{"compound": "triclinic C14H17F2NO4", "space_group": "P-1", "method": "HSE06 hybrid DFT", "calculated band gap [eV]": 5.2}
{"compound": "trigonal Br6 Mg1 Na1 Np1", "space_group": "P-31c", "method": "HSE06 hybrid DFT", "calculated band gap [eV]": 3.8}
{"compound": "orthorhombic O16 Sn7 Ti1", "space_group": "Immm", "method": "HSE06 hybrid DFT", "calculated band gap [eV]": 3.4}
{"compound": "NaAlVCl6", "space_group": "P-31c", "method": "r2SCAN+U", "calculated band gap [eV]": 3.5}
{"compound": "orthorhombic Ag1 Cd1 Rb1 S2", "space_group": "Cmme", "method": "r2SCAN+rVV10", "calculated band gap [eV]": 2.2}
{"compound": "orthorhombic B1 Ba1 F10 V1", "space_group": "Pnma", "method": "HSE06 hybrid DFT", "calculated band gap [eV]": 4.8}
{"compound": "VCrCoIr", "space_group": "Pmmm", "method": "r2SCAN meta-GGA", "calculated band gap [eV]": 0.0}
{"compound": "triclinic C12H20Cl2N2OPt", "space_group": "P-1", "method": "r2SCAN+rVV10", "calculated band gap [eV]": 3.1}
{"compound": "LaYF6", "space_group": "P42/m", "method": "HSE06 hybrid DFT", "calculated band gap [eV]": 9.3}
{"compound": "rhombohedral Ac1 In1 Te2", "space_group": "R-3m", "method": "HSE06 hybrid DFT", "calculated band gap [eV]": 1.0}
{"compound": "rhombohedral silver indium disulfide", "space_group": "R-3m", "method": "HSE06 hybrid DFT", "calculated band gap [eV]": 1.9, "lab value": "AgInS2 (chalcopyrite, I-42d): band gap 1.9 eV (298 K, low-temperature form)"}
{"compound": "Mg3(AsO4)2", "space_group": "I-4", "method": "HSE06 hybrid DFT", "calculated band gap [eV]": 5.5}
{"compound": "monoclinic Al1 Na1 O3 Rb2", "space_group": "C2/m", "method": "r2SCAN meta-GGA", "calculated band gap [eV]": 3.4}
{"compound": "monoclinic Ag1 Ge2 Y2", "space_group": "C2/m", "method": "r2SCAN meta-GGA", "calculated band gap [eV]": 0.0}
{"compound": "monoclinic N5 O2 Zr5", "space_group": "C2/m", "method": "r2SCAN meta-GGA", "calculated band gap [eV]": 0.0}
{"compound": "monoclinic Ba2 N2 O11 Ti6", "space_group": "C2/m", "method": "HSE06 hybrid DFT", "calculated band gap [eV]": 2.9}
{"compound": "orthorhombic Al1 Pd1 Sr1 Zn2", "space_group": "Imm2", "method": "r2SCAN meta-GGA", "calculated band gap [eV]": 0.0}
{"compound": "Na2Mn(SeO4)2·2H2O", "space_group": "P21/c", "method": "r2SCAN+U", "calculated band gap [eV]": 3.0}
{"compound": "hexagonal silicon diphosphate", "space_group": "P63/m", "method": "HSE06 hybrid DFT", "calculated band gap [eV]": 8.2}
{"compound": "KInZrF6", "space_group": "P-31c", "method": "HSE06 hybrid DFT", "calculated band gap [eV]": 4.3}
{"compound": "monoclinic Au2 Ba1 O16 S4", "space_group": "C2/m", "method": "HSE06 hybrid DFT", "calculated band gap [eV]": 3.6}
{"compound": "tetragonal B1 Ga1 Na2 Se4", "space_group": "I-4", "method": "r2SCAN meta-GGA", "calculated band gap [eV]": 2.7}
{"compound": "orthorhombic Ag3 Al2 La1", "space_group": "Cmmm", "method": "r2SCAN meta-GGA", "calculated band gap [eV]": 0.0}
{"compound": "tetragonal Al2 Cu1 Fe1 Pt2 Ti2", "space_group": "P-4m2", "method": "r2SCAN meta-GGA", "calculated band gap [eV]": 0.0}
{"compound": "Ti2Co3Zn", "space_group": "P4/mmm", "method": "r2SCAN meta-GGA", "calculated band gap [eV]": 0.0}
{"compound": "trigonal Ca1 Cl8 Mn2 Rb1", "space_group": "P-3", "method": "HSE06 hybrid DFT", "calculated band gap [eV]": 0.0}
{"compound": "monoclinic Ba1 Pd2 S4 Sn1", "space_group": "C2", "method": "HSE06 hybrid DFT", "calculated band gap [eV]": 1.2}
{"compound": "CaUO3", "space_group": "Pmma", "method": "HSE06 hybrid DFT", "calculated band gap [eV]": 2.3}
{"compound": "monoclinic Ba2 Co2 La1 O8 Ta1", "space_group": "P2/m", "method": "r2SCAN+U", "calculated band gap [eV]": 0.8}
{"compound": "trigonal Ag1 Cr2 Fe1 O8", "space_group": "P-3m1", "method": "HSE06 hybrid DFT", "calculated band gap [eV]": 2.2}
{"compound": "Ag4Te3S8", "space_group": "R-3m", "method": "r2SCAN meta-GGA", "calculated band gap [eV]": 0.0}
{"compound": "BaSnTe3", "space_group": "C2/m", "method": "HSE06 hybrid DFT", "calculated band gap [eV]": 1.0}